With r²SCAN, we obtain for monoclinic V-Ni-Pb compound VNi2Pb in P2_1/m an average nearest-neighbor distance at the 11-coordinate Pb site of 2.929 Å.